DFT results

trigonal CdHgS2 (P3m1, No. 156), +2.4% biaxial strain in the (0001) plane, other dimensions held | PET-OMat-S (machine-learned potential) | E_strain: 10.75 meV/atom | mean in-plane normal stress in the tension-positive convention: 2.554 GPa
tetragonal RuPt4 (I4/m, No. 87) | LDA | electronic density of states near the Fermi level (within about 0.2 eV): 1.291 states/eV per atom
cubic Ba2RuAlO6 (Fm-3m, No. 225), +1.5% shear strain between [110] and [001] | SevenNet-l3i5 (machine-learned potential) (remark: not the ground state) | lowest optical phonon frequency at Γ (imaginary shown as negative): 128.9 cm⁻¹
monoclinic In3AlS6 (Cm, No. 8), +1.2% shear strain between [100] and [010] | rVV10 (remark: without LO-TO splitting) | ω_max(Γ): 507 cm⁻¹
cubic AuAgIn (F-43m, No. 216) | BEEF-vdW | formation enthalpy: -0.05 eV atom⁻¹
trigonal CsNaCd2Sb2 (P-3m1, No. 164) | HSE06 | elastic stiffness constant C33: 24.34 GPa | elastic stiffness constant C44: 12.10 GPa | Voigt-Reuss-Hill Poisson ratio ν_VRH: 0.248 | longitudinal sound velocity vl (polycrystalline): 2.933 km/s | transverse sound velocity vt of the polycrystalline aggregate: 1.699 km/s | θD from elastic constants: 174.9 K
rhombohedral Lu2RuNi3 (R-3m, No. 166), -3.6% biaxial strain in the (10-10) plane, other dimensions held | HSE06 | lowest optical phonon frequency at Γ (imaginary shown as negative): 104.3 cm⁻¹
BaSn2 (Imma) | r2SCAN | lowest optical phonon frequency at Γ (imaginary shown as negative): 43.87 cm⁻¹
Hf2Zr2CN3 (P-3m1) | SevenNet-0 (machine-learned potential) | V/N: 12.2 Å^3/atom
tetragonal Sr2PtAuN (P4/mmm, No. 123) | PET-OMat-S (machine-learned potential) | lowest optical phonon frequency at Γ (imaginary shown as negative): 34.80 cm⁻¹
monoclinic CuSn2GaO4 (C2/m, No. 12) | PBEsol | me*: 0.55 m₀
tetragonal Li2TlPO4 (I-42m, No. 121), -1% uniaxial strain along [100] | PBEsol | V/N: 12.3 Å^3/atom
Ca2IrCuC (P4/mmm) | vdW-DF-cx | formation enthalpy: -0.14 eV atom⁻¹
HfTaN (P3m1), on the lattice of HfZrN | r2SCAN (remark: without LO-TO splitting) | ω_max(Γ): 435 cm⁻¹
GaSc4N5 (I-4) | LDA | me*: 1.85 m₀
tetragonal Sc3Ru2Al (P4/mmm, No. 123) | r2SCAN | formation enthalpy: -0.64 eV atom⁻¹